Computed values

At the r2SCAN+rVV10 level, VSiTe3 (space group P-1) shows an E_vac − E_CBM (monolayer) of 5.20 eV, a net magnetic moment of the monolayer of 2 μB per formula unit, a layer thickness between outermost atomic planes of 3.58 Å, an interlayer spacing in the crystal of 6.76 Å and a closest interlayer contact distance of 3.94 Å.

At the r2SCAN+rVV10 level, LaNiI (space group P-3m1) shows an E_vac − E_CBM (monolayer) of 4.47 eV, a layer thickness between outermost atomic planes of 8.23 Å, a layer strain upon isolation from the bulk of 0.0 %, an interlayer spacing in the crystal of 11.64 Å and a closest interlayer contact distance of 4.18 Å.

At the r2SCAN+U+rVV10 level, VO(SeO3)·H2O (space group P-1) shows an E_vac − E_CBM (monolayer) of 3.32 eV, a layer thickness between outermost atomic planes of 5.21 Å, an interlayer spacing in the crystal of 5.02 Å and a closest interlayer contact distance of 1.82 Å.

According to r2SCAN+rVV10, ZrTeS (space group C2/m) has an E_vac − E_CBM (monolayer) of 5.06 eV, a layer thickness between outermost atomic planes of 3.66 Å, an interlayer spacing in the crystal of 6.47 Å and a closest interlayer contact distance of 3.83 Å.

At the r2SCAN+rVV10 level, PbBi2Se4 (space group R-3m) shows an E_vac − E_CBM (monolayer) of 4.97 eV, a layer thickness between outermost atomic planes of 10.60 Å, a layer strain upon isolation from the bulk of -0.3 %, an interlayer spacing in the crystal of 13.33 Å and a closest interlayer contact distance of 3.67 Å.

At the r2SCAN+rVV10 level, AcSAt (space group R-3m) shows an E_vac − E_CBM (monolayer) of 3.20 eV, a layer thickness between outermost atomic planes of 8.09 Å, a layer strain upon isolation from the bulk of 0.0 %, an interlayer spacing in the crystal of 11.38 Å and a closest interlayer contact distance of 4.34 Å.

At the r2SCAN+rVV10 level, PdSnS4 (space group C2/m) shows an E_vac − E_CBM (monolayer) of 5.56 eV, a layer thickness between outermost atomic planes of 2.82 Å, an interlayer spacing in the crystal of 5.55 Å and a closest interlayer contact distance of 3.51 Å.

According to r2SCAN+rVV10, CrSAt (space group Pmmn) has an E_vac − E_CBM (monolayer) of 4.75 eV, a net magnetic moment of the monolayer of 3 μB per formula unit, a layer thickness between outermost atomic planes of 6.13 Å, an interlayer spacing in the crystal of 9.08 Å and a closest interlayer contact distance of 4.22 Å.